{"compound": "the aqueous cleavage of the Si-H bond of Si(SiH3)2(OH)-H (a cluster model of silicon) by HF with H3O⁺", "system": "3 further explicit waters, etchant at 1 mol/L, its parts already together, associative path", "method": "r2SCAN-D4/SMD//B3LYP-D4", "remark": "this method missed its lab check", "Gibbs energy of activation at 25 °C taken as the largest increase from the reactants or any preceding minimum [kJ mol⁻¹]": 54.2, "log10 of the Eyring rate constant per bond (s⁻¹) at 25 °C and 1 M preassociated etchant": 3.3}
{"compound": "α-cristobalite SiO2(101) with a single-silanol density of 4.9 nm⁻²", "system": "band of the O-H stretch of OH bonded to Hf and Sn (one mode per cell) at the reacting site after the step Sn-O-H* + HfCl4 → Sn-O-HfCl3* + HCl (earlier: SnCl4 binds at O-H and loses Cl as HCl, then H2O replaces the grafted group's Cl with OH, releasing HCl (three times)), lateral cell size 1.6 nm²", "method": "r2SCAN+rVV10", "remark": "not checked against measurements; the product may have lower forms", "infrared intensity per cell for polarization perpendicular to the surface [km/mol]": 0.2}
{"compound": "GaN(10-10), with one F on each top Ga and one H on each top N", "system": "N atom (in C8H25HfN4; bonded to H, 2 C and Hf; donating an H bond to N) of reacted Hf(NMe2)4 (turned into C8H25HfN4 (with H from the slab, on F)), coverage 1.01 per nm²", "method": "PBEsol ΔSCF on r2SCAN+rVV10 geometries", "remark": "its lab check passed, but had no case like this; other products may be lower", "N 1s binding energy (referenced to the vacuum level of the adsorbate-free surface, calibrated to one measured line) [eV]": 405.38, "ΔE_B(N 1s) relative to the substrate line [eV]": 1.54}
{"compound": "polar Pca2₁ phase of HfO2 with 6.25 cat.% La and 6.25 cat.% Nb", "system": "(001)-oriented film at +2% epitaxial strain, biaxial, one Hf28La2Nb2O64 special quasirandom structure, uniform switching in which polar layers become spacers and vice versa", "method": "r2SCAN+rVV10", "average relative displacement of anions and cations on polarization reversal [angstrom]": 0.505, "Z* of an anion averaged over its travel [e]": -1.87}
{"compound": "reaction SbCl3(thf)(g) + e⁻ → SbCl2(thf)(g) + Cl⁻(g)", "system": "thf: tetrahydrofuran", "method": "CCSD(T)//ωB97X-D3(BJ)", "remark": "not checked against measurements", "thermochemical onset at 0 K [eV]": -0.08}
{"compound": "N vacancy near the heterointerface of Al0.5Ga0.5N grown pseudomorphically on GaN(0001)", "system": "0.9 Å into GaN from interface 2, N-face GaN (000-1) / Al0.5Ga0.5N, mixed 1 Al, 3 Ga coordination", "method": "HSE", "remark": "one site in one model; this method missed its lab check", "thermodynamic charge-state transition energy (+1/0) from the valence band top of Al0.5Ga0.5N [eV]": 3.52, "E_c − E(+1/0), Al0.5Ga0.5N [eV]": 0.62}
{"compound": "HCOOH* dissociation into HCOO* + H* on the Mo(110) surface at an acac coverage of 2.3 nm⁻²", "system": "1.75 nm² cell, acac: acetylacetonate", "method": "harmonic transition-state theory on r2SCAN+rVV10//rev-vdW-DF2", "remark": "the same calculation in rev-vdW-DF2 missed its lab check on clean surfaces' barriers; the layer has a lower arrangement that the search missed", "base-10 logarithm of the forward reaction rate constant in s⁻¹ at 200 °C": 12.7, "base-10 logarithm of the forward reaction rate constant in s⁻¹ at 300 °C": 12.8, "base-10 logarithm of the forward reaction rate constant in s⁻¹ at 400 °C": 12.8, "log10 of the reverse rate constant in s⁻¹ at 300 °C, per site at unit coverages": -1.1}
{"compound": "SiCl4 on tetragonal MoSi2(112), Si-terminated, precovered with N(CH3)2 (4.0 nm⁻²)", "system": "simulation cell of 1.24 nm² in the surface plane", "method": "optB88-vdW//rev-vdW-DF2", "remark": "the same calculation in rev-vdW-DF2 missed its lab check on clean surfaces", "adsorbate binding energy (negative = attractive) [eV]": -0.53, "E_ads − E_ads(clean surface), positive if weaker [eV]": -0.01}
{"compound": "TiB2", "space_group": "P6/mmm", "system": "In migration by the interstitial mechanism", "method": "r²SCAN", "QTAIM (Bader) net atomic charge of In at the saddle point [e]": 0.26, "local magnetic moment on In in the transition state [μ_B]": 0, "defect relaxation volume in the saddle-point configuration [Å^3]": 28.7, "shortest In–B separation in the transition-state geometry [angstrom]": 2.07, "shortest In–Ti separation in the transition-state geometry [angstrom]": 2.22}
{"compound": "ZrO2(001) (monoclinic, hydroxylated, 7.5 bridging OH/nm²)", "system": "band of the bend of OH bonded to two Zr (the 3rd highest in wavenumber of 4 such; one mode per cell) at the reacting site after the step O-H* + HfCl4 → O-HfCl3* + HCl, lateral cell size 1.1 nm²", "method": "r2SCAN+rVV10", "remark": "such values missed their lab check in r2SCAN+rVV10; the product may have lower forms", "vibrational frequency in the harmonic approximation [cm^-1]": 670}
{"compound": "amorphous In-Zn oxide (In:Zn = 5:1)", "system": "O atom (bonded to 4 In; 2.82 Å from the defect) at interstitial H (charge -1; as a hydroxyl; nearest metals Zn at 2.6 Å, In at 2.6 Å, In at 2.7 Å, In at 2.8 Å and In at 2.8 Å)", "method": "r²SCAN", "remark": "not checked against measurements; a learned potential made the glass; it may ionize in a larger cell; metals trap two of the electrons, and in HSE06 such forms are almost never as stable as charge +1; includes a lasting rearrangement of the glass; without the cell's charged background, about 0.2 eV higher per unit of positive charge; with the core hole its sign may differ", "O 1s binding energy shift without final-state effects, relative to the O average in the defect-free film [eV]": -0.06, "defect-induced initial-state shift in the O 1s binding energy of the same atom [eV]": -0.20}
{"compound": "rocksalt MgO/ZnO (111) superlattice", "system": "alternating 2 and 1 cation layers, zero stress, space group P-3m1, pseudocubic axes with a ≤ b ≤ c", "method": "r2SCAN+rVV10", "remark": "not checked against measurements", "lattice parameter along the a axis [angstrom]": 4.212, "cell parameter along the b axis [angstrom]": 4.212, "length of lattice vector c [angstrom]": 4.212, "formula-unit volume [Å^3]": 18.68, "largest cell-angle deviation Δθ_max from 90° [°]": 0.1}
{"compound": "H_i near the interfaces of ZrO2 with a SiO2 interlayer on Si(001)", "system": "interface 2, first SiO2/ZrO2 contact, site 2.4 Å inside a-ZrO2, coordinated by 1 O at q = +1, by 2 Zr at q = -1", "method": "TASK", "remark": "one site in one model; the H stays a proton, with its electrons on the stack's own atoms; not converged with the cell's size; the same calculation in HSE06 missed its lab check", "effective correlation energy U_eff at charge state 0 [eV]": -1.34}
{"compound": "amorphous 1:1:4 indium-gallium-zinc oxide", "system": "Zn atom (bonded to 3 O and 1 H; to 4 O without the defect; 1.84 Å from the defect) at an O vacancy holding two H (charge 0; as two H on metals; the missing O was bonded to 1 In, 1 Ga and 2 Zn; nearest metals Ga at 1.8 Å, Zn at 2.1 Å, In at 2.4 Å, Zn at 2.6 Å and Ga at 3.3 Å)", "method": "r²SCAN", "remark": "such values missed their lab check; a learned potential made the glass", "⁶⁷Zn NQCC (C_Q) [MHz]": -27.9, "quadrupole asymmetry parameter η": 0.76}
{"compound": "silicon (001) (clean, 2x1 reconstruction)", "system": "band of the antisymmetric Ge-Si stretch of Si bonded to two Cl and two Ge (mixed with the skeletal bend at Si bonded to two Cl and two Ge; one mode per cell) at the reacting site after the step SiCl2(g) → SiCl2* (at neighbouring atoms of two dimers in one row (bare Ge and bare Ge)), lateral cell size 2.4 nm²", "method": "r2SCAN+rVV10", "remark": "the product may have lower forms", "mean bond length ⟨r⟩ of the stretching bonds [angstrom]": 2.460, "k_∥ (Cartesian, interatomic, along the bond) [eV/Å²]": 5.5, "contrib. of named motion to band [%]": 67}
{"compound": "(110) facet of CuCl", "system": "ligand transfer Cl* + Zn(C2H5)2 → C2H5* + ZnCl(C2H5), which hands C2H5 to a top Cu atom (originally bonded to 3 Cl), lateral cell area of 1.60 nm²", "method": "r2SCAN+rVV10", "remark": "the saddle may be that of another motion; the whole slab distorted, so it may not be the real surface", "interatomic C-Cu distance in the activated complex (bond made by the reaction) [angstrom]": 1.92, "interatomic Zn-Cl distance in the activated complex (bond made by the reaction) [angstrom]": 2.28, "r(Zn-C) at the TS, bond broken [angstrom]": 3.30, "r(Cl-Cu) at the TS, bond broken [angstrom]": 3.08, "ω_imag at the TS, lower bound on its absolute value [cm^-1]": 49}
{"compound": "4H-SiC", "space_group": "P63mc", "system": "Mg on Si's site next to O on C's site, 4H polytype, charge +1, spin 1/2, on the hexagonal site of C and the quasi-cubic site of Si, about C1 symmetry, nucleus: Si with 4 C at 1.85 to 1.89 Å, 1.85 Å from the atom with the most spin, the lower in isotropic coupling's size of 2 such", "method": "r2SCAN on HSE06 geometries", "Voronoi atomic spin population ρ [electrons]": -0.002}
{"compound": "an interstitial O2 molecule in amorphous In-Ga oxide (In:Ga = 3:1)", "system": "at a site beside a void where it rests at charge 0 as a triplet O2 molecule, with O bonded to In at 2.36 Å, and O bonded to In at 2.50 Å, Fermi level at the conduction band minimum, against O2 gas", "method": "HISS", "remark": "a learned potential made the glass; not checked against measurements, and a related check on crystals missed; without dispersion; one site in one model; includes a lasting rearrangement of the glass", "formation energy in charge state -1 [eV]": -0.51, "formation energy in charge state -2 [eV]": -1.10}
{"compound": "wurtzite GaN doped with 4.17% Cr on the cation sites", "system": "fully relaxed Ga46Cr2N48 supercell, one special quasi-random structure", "method": "r²SCAN", "remark": "not checked against measurements", "cell parameter a [angstrom]": 3.190, "unit-cell dimension along the c axis [angstrom]": 5.176}
{"compound": "amorphous Al2O3 film on amorphous In3GaZn2O8", "system": "In atom (bonded to 4 O at 1.99 to 2.23 Å; 2.6 Å from the defect's centre; 7.2 Å into the amorphous In3GaZn2O8 from the other interface) at an O vacancy (charge +2; 5.2 Å into the amorphous In3GaZn2O8 from the interface) in a stack", "method": "HSE06 ΔSCF", "remark": "atoms' shifts narrowly missed their lab check; one small model of the interface; includes a wider rearrangement of the stack", "ΔBE(In 3d) vs. the interior mean of defect-free amorphous In3GaZn2O8 [eV]": 0.98}
{"compound": "Co diffusion along the (11-24)[1-100] symmetric tilt grain boundary in hcp Ru", "method": "GGA-PBEsol", "remark": "the same calculation in r2SCAN missed its lab check", "migration energy of the substitutional cobalt–ruthenium vacancy complex along [1-100] [eV]": 2.21, "migration energy of the substitutional cobalt–ruthenium vacancy complex along [22-4-3] [eV]": 1.70, "migration energy of the Co interstitial or interstitialcy along [1-100] [eV]": 2.34, "migration energy of the Co interstitial or interstitialcy along [22-4-3] [eV]": 2.16}
{"compound": "encounter complex of Ni(CO)3 and PH3 en route to the oxidative-addition product NiH(PH2)(CO)3 in the gas phase", "system": "2S+1 = 1", "method": "ωB97X-D3(BJ) (ωB97X-V for some structures)", "relative entropy at 298 K and 1 bar (vs. separated reactants) [J/(mol K)]": -144.7}
{"compound": "Si–Si bond cleavage in the silicon cluster model SiH3-SiH3 by HF2⁻ in aqueous solution", "system": "explicit solvation by 6 extra waters, 1 molar etchant, direct channel, not via an adduct", "method": "ωB97M-V/SMD//B3LYP-D4", "remark": "this method missed its lab check", "G(reactant complex) − G(separated reactants) at 25 °C [kJ mol⁻¹]": 32.2, "free-energy barrier from the separated reactants for Si–F bond formation and Si–Si bond cleavage with 2 hydrogen transfers at 25 °C [kJ mol⁻¹]": 103.9, "Gibbs free energy change from the separated reactants to the product complex at 25 °C [kJ mol⁻¹]": -74.4}
{"compound": "clean cobalt (0001) surface", "system": "ordered monolayer of the carboxylic acid C7H5F9O2 (R-COOH → RCOO* + ½ H2, R = 1H,1H,2H,2H-perfluorohexyl), surface density 3.81 molecules per nm², 2 in each cell", "method": "rev-vdW-DF2", "remark": "this kind of calculation missed its lab check; such changes were mostly too negative", "ΔΦ [eV]": 0.57}
{"compound": "hydroxylated α-Al2O3 (0001) facet with bridge-bonded OH at a surface concentration of 15.3/nm²", "system": "C atom (in C4H10AlO4; bonded to H, O and 2 C) of the adsorbed product of the step O-AlMe(OiPr)* + O3 → O-Al(OiPr)(OOOMe)* (earlier: AlMe2(OiPr) monomer binds at O-H and loses Me as CH4), coverage 0.73 × 10¹⁴ cm⁻²", "method": "r2SCAN on r2SCAN+rVV10 geometries", "remark": "the product may have lower forms", "C Bader charge (ground state) [e]": 0.59, "Bader charge of C with the core hole (hole charge included) [e]": -0.51, "Bader electrons gained by the adsorbate upon core-hole creation (overestimates the charge transfer)": 0.09}
{"compound": "reaction Ir(acac)3* → Ir(CH3C(O)CC(CH3)O)(acac)2* + H* on Ir(211) precovered with 5.5 NH per nm²", "system": "1.82 nm² cell, acac: acetylacetonate", "method": "harmonic transition-state theory on RPBE//rev-vdW-DF2", "remark": "the layer rearranges into a higher form than its reference, and a lower one may exist; the search may have missed a lower arrangement of the layer; any barrier to entering the layer is left out; may be too fast, as any rise to the separated fragments isn't counted", "log₁₀ of the reaction probability per gas-surface collision at 300 °C, without blocking by the layer": -33.2}
{"compound": "a single Zn adatom on Ni(100)", "method": "r2SCAN+rVV10", "remark": "this method missed its lab check on barriers", "E_d (hopping, easiest direction) [eV]": 0.509}
{"compound": "breaking of the Si-O bond in Si(OH)3-OH with HF2⁻ as the aqueous etching species", "system": "2 added explicit waters, c(etchant) = 1 mol/L, along the associative path", "method": "LC-ωPBE-D3(BJ)/SMD//B3LYP-D4", "remark": "this method missed its lab check; the change with temperature is unreliable", "lg(k/s⁻¹) per bond from Eyring theory at 80 °C and c(etchant) = 1 mol/L": 4.2}
{"compound": "aqueous conversion of [Zn(CH2N5)(OH)(H2O)3] (distorted trigonal bipyramidal, singlet, ligand bound by 1 ring N) to [Zn(CH3N5)(OH)2(H2O)] (tetrahedral, singlet, ligand bound by 1 ring N, protonated at ring N)", "system": "balanced by liquid water; ligand, in any protonation state: 5-aminotetrazolate", "method": "ωB97M-V/SMD//B3LYP-D4 with no outer waters", "remark": "not checked against measurements", "standard free energy change ΔG° at 25 °C [kJ mol⁻¹]": 11.9}
{"compound": "C2H6 on Al/Ru-terminated RuAl(110)", "method": "rev-vdW-DF2", "remark": "this method missed its lab check", "adsorbate binding energy (negative = attractive) [eV]": -0.37, "energy of formation from CH4(g) and H2(g) [eV]": 0.35}
{"compound": "Mn-for-Co substitution at the Σ3 (112)[1-10] STGB of fluorite-structured CoSi2", "system": "solute coverage 2.89 atoms/nm²", "method": "r²SCAN", "remark": "the solute changed the boundary's structure", "min. Mn-Si interatomic distance, d_min [angstrom]": 2.39, "net atomic charge of the Mn solute from Bader analysis [e]": 0.22, "change in grain boundary normal expansion with respect to the clean boundary [angstrom]": 0.11, "Mn dopant magnetic moment [μ_B]": 2.48}
{"compound": "Ru-Al compound Ru2Al3", "space_group": "I4/mmm", "system": "B bound to the Ru vacancy, B coordinated by 4 Ru and 1 Al, one Al displaced from its lattice site onto the Ru sublattice", "method": "PBEsol on rescaled r2SCAN geometries", "remark": "not checked against measurements", "binding energy E_b between the vacancy and the B interstitial (zero-point vibrations omitted, positive if binding is favourable) [eV]": 1.23, "energy released when the vacancy captures an interstitial B atom (positive if exothermic, with r²SCAN zero-point correction) [eV]": 1.26}